First-principles data

compound	symmetry	theory	result
Sr3CdPtO6	R-3c	DFT-HSE06	calculated least direct gap 3.95 eV; calculated band gap with spin-orbit coupling 3.66 eV; calculated least direct gap with spin-orbit coupling 3.72 eV
Rb3Sr2NpO6	C2/m	DFT-HSE06	calculated least direct gap 3.11 eV
Tl2HgMnBr6	P-1	DFT-HSE06	calculated least direct gap 2.05 eV; calculated band gap with spin-orbit coupling 2.04 eV
PbZr(PO4)2	C2/m	DFT-HSE06	calculated least direct gap 5.88 eV; calculated band gap with spin-orbit coupling 5.29 eV; calculated least direct gap with spin-orbit coupling 5.35 eV